* Ti3NiGe2Si2 (space group Pmm2, No. 25): r2SCAN formation energy -0.39 eV per atom
* In8Ga3 (space group C2/m, No. 12): r2SCAN (remark: doubtful: the k-mesh, or the interpolation on it, may be too coarse) formation energy 0.06 eV per atom
* CaCo2Ge2 (space group I4/mmm, No. 139): PET-OMat-S (machine-learned potential) formation energy -0.47 eV per atom
* AuZn3 (space group Pmm2, No. 25): SCAN+rVV10 formation energy -0.16 eV per atom [experiment: AuZn3 (Pm-3n): formation enthalpy -93.8 kJ/mol (298 K)]
* Fe2Co7 (space group P-31m, No. 162): MACE-MPA-0 (machine-learned potential) formation energy 0.04 eV per atom
* AgBiSiSe4 (space group C2, No. 5), C2 order: r2SCAN formation energy -0.32 eV per atom
* La6Co2Ni (space group P-31m, No. 162): PBEsol formation energy -0.07 eV per atom
* HgGa2O2Se2 (space group P1): r2SCAN formation energy -1.01 eV per atom
* C10H10Br6IN2P (space group C2/m): LDA (remark: doubtful: it includes the strain energy of another functional's geometry) formation energy -0.20 eV per atom
* Ni3Ag (space group Pmm2): LDA (remark: doubtful: it includes the strain energy of another functional's geometry) formation energy 0.26 eV per atom
* MgAg2GeSe4 (space group P1, No. 1): HSE06 formation energy -0.56 eV per atom
* AgAlS2 (space group Amm2): r2SCAN+D4 (remark: doubtful: it includes the strain energy of another functional's geometry) formation energy -0.78 eV per atom
* ordered PbHf0.25Zr0.75S3 (space group Pm, No. 6): LDA (remark: doubtful: it includes the strain energy of another functional's geometry) formation energy -1.34 eV per atom
* Y6FeSb2 (space group P-62m): HSE06 (remark: doubtful: it includes the strain energy of another functional's geometry) formation energy -0.63 eV per atom
* MoNi3 (space group Pmmm, No. 47): LDA (remark: doubtful: it includes the strain energy of another functional's geometry) formation energy -0.04 eV per atom
* ordered CdSn0.5Si0.5As2 (space group Ama2, No. 40): PBEsol formation energy -0.05 eV per atom